Computed values

* L10 MgIn: DFT-r2SCAN mean Bader atomic volume of magnesium 8.2 Å3, mean Bader atomic volume of indium 37.1 Å3
* Ca2Ag5Zn5 in Pmmm: DFT-r2SCAN mean Bader atomic volume of calcium 14.6 Å3, mean Bader atomic volume of silver 21.5 Å3, mean Bader atomic volume of zinc 17.8 Å3
* MgMnPtO6 in P-31c: DFT-r2SCAN mean Bader atomic volume of magnesium 4.2 Å3, mean Bader atomic volume of manganese 6.8 Å3, mean Bader atomic volume of platinum 11.6 Å3, mean Bader atomic volume of oxygen 10.9 Å3
* Sc2Cd2C in R-3m: DFT-r2SCAN mean Bader atomic volume of scandium 11.6 Å3, mean Bader atomic volume of cadmium 27.1 Å3, mean Bader atomic volume of carbon 17.6 Å3
* SrNiN3 in C2/m: DFT-r2SCAN mean Bader atomic volume of strontium 19.4 Å3, mean Bader atomic volume of nickel 15.9 Å3, mean Bader atomic volume of nitrogen 16.3 Å3
* Mg3RhPd in Cmcm: DFT-r2SCAN mean Bader atomic volume of magnesium 6.5 Å3, mean Bader atomic volume of rhodium 32.6 Å3, mean Bader atomic volume of palladium 30.0 Å3
* YHfAg4 in P4/mmm: DFT-r2SCAN mean Bader atomic volume of yttrium 15.5 Å3, mean Bader atomic volume of hafnium 15.5 Å3, mean Bader atomic volume of silver 21.8 Å3
* Rh2Pd13 in P-1: DFT-r2SCAN mean Bader atomic volume of rhodium 14.7 Å3, mean Bader atomic volume of palladium 14.9 Å3
* Ba2Au4Zn3Sn in P-4m2: DFT-r2SCAN mean Bader atomic volume of barium 25.9 Å3, mean Bader atomic volume of gold 27.7 Å3, mean Bader atomic volume of zinc 16.3 Å3, mean Bader atomic volume of tin 23.7 Å3
* SrLu2S4 in Pnma: DFT-r2SCAN mean Bader atomic volume of strontium 18.6 Å3, mean Bader atomic volume of lutetium 13.8 Å3, mean Bader atomic volume of sulfur 29.5 Å3
* CuAgGa4 in P4/mmm: DFT-r2SCAN mean Bader atomic volume of copper 14.7 Å3, mean Bader atomic volume of silver 21.0 Å3, mean Bader atomic volume of gallium 17.3 Å3
* BaCaHgSb2 in Cmc21: r2SCAN+rVV10 mean Bader atomic volume of barium 30.2 Å3, mean Bader atomic volume of calcium 15.0 Å3, mean Bader atomic volume of mercury 29.7 Å3, mean Bader atomic volume of antimony 44.0 Å3
* AuGa in Cmcm: DFT-r2SCAN mean Bader atomic volume of gold 22.9 Å3, mean Bader atomic volume of gallium 14.3 Å3
* Ag3Au4Sn2 in P-1: DFT-r2SCAN mean Bader atomic volume of silver 16.7 Å3, mean Bader atomic volume of gold 20.7 Å3, mean Bader atomic volume of tin 18.3 Å3
* Sr5LaIn6 in Cmmm: DFT-r2SCAN mean Bader atomic volume of strontium 21.7 Å3, mean Bader atomic volume of lanthanum 27.5 Å3, mean Bader atomic volume of indium 43.2 Å3
* SrLaAsO in Pmc21: r2SCAN+rVV10 mean Bader atomic volume of strontium 21.9 Å3, mean Bader atomic volume of lanthanum 22.1 Å3, mean Bader atomic volume of arsenic 46.1 Å3, mean Bader atomic volume of oxygen 19.1 Å3